Computed values

With r²SCAN, we obtain for LiInSi$_2$O$_6$ clinopyroxene (calculated at 300 K) a cubic forces at classical thermal displacements percent of harmonic of 14, a four phonon percent of heat carrying phonons scattering of 10 and a tunnelling percent of conductivity of 6.
Calculations on barium zirconium fluoride (Ba$_2$ZrF$_8$) in Pnma, orthorhombic (calculated at 300 K) with r²SCAN yield a cubic forces at classical thermal displacements percent of harmonic of 17, a four phonon percent of heat carrying phonons scattering of 12 and a tunnelling percent of conductivity of 36.
Calculations on Zn2GeSiP4 in I-4 (at 600 K) with r²SCAN yield a cubic forces at classical thermal displacements percent of harmonic of 22, a four phonon percent of heat carrying phonons scattering of 12 and a tunnelling percent of conductivity of 1.
Calculations on lanthanum scandium gallium oxide (La$_2$ScGaO$_6$) in P2$_1$/c, monoclinic (calculated at 300 K) with r²SCAN yield a cubic forces at classical thermal displacements percent of harmonic of 14, a four phonon percent of heat carrying phonons scattering of 5 and a tunnelling percent of conductivity of 10.
With r²SCAN, we obtain for Ag$_3$Sn$_2$Si$_3$P$_6$ in I$\bar{4}$3m, cubic (calculated at 600 K) a cubic forces at classical thermal displacements percent of harmonic of 24, a four phonon percent of heat carrying phonons scattering of 19 and a tunnelling percent of conductivity of 37.
With r²SCAN, we obtain for MgSiP$_2$ in Pna2$_1$, orthorhombic (calculated at 300 K) a cubic forces at classical thermal displacements percent of harmonic of 17, a four phonon percent of heat carrying phonons scattering of 7 and a tunnelling percent of conductivity of 1.
With r2SCAN+rVV10, we obtain for lanthanum gold telluride (LaAuTe$_2$) in Pbcm, orthorhombic (calculated at 300 K) a cubic forces at classical thermal displacements percent of harmonic of 22, a four phonon percent of heat carrying phonons scattering of 12 and a tunnelling percent of conductivity of 12.
With r²SCAN, we obtain for potassium copper oxide (K$_3$Cu$_2$O$_4$) in Cmcm, orthorhombic (calculated at 600 K) a cubic forces at classical thermal displacements percent of harmonic of 29, a four phonon percent of heat carrying phonons scattering of 19 and a tunnelling percent of conductivity of 28.
With r²SCAN, we obtain for silver copper scandium oxide (AgCuSc$_2$O$_4$) in P$\bar{6}$m2, hexagonal (calculated at 300 K) a cubic forces at classical thermal displacements percent of harmonic of 18, a four phonon percent of heat carrying phonons scattering of 13 and a tunnelling percent of conductivity of 1.
Calculations on lanthanum indium oxide (LaInO$_3$) in P2$_1$/m, monoclinic (calculated at 600 K) with r²SCAN yield a cubic forces at classical thermal displacements percent of harmonic of 24, a four phonon percent of heat carrying phonons scattering of 9 and a tunnelling percent of conductivity of 14.
Calculations on W3MoSe8 in P-6m2 (at 600 K) with r2SCAN+rVV10 yield a cubic forces at classical thermal displacements percent of harmonic of 18, a four phonon percent of heat carrying phonons scattering of 4 and a tunnelling percent of conductivity of 0.00.
Calculations on Nb2O3 in C2/c (at 600 K) with r²SCAN yield a cubic forces at classical thermal displacements percent of harmonic of 18, a four phonon percent of heat carrying phonons scattering of 3 and a tunnelling percent of conductivity of 3.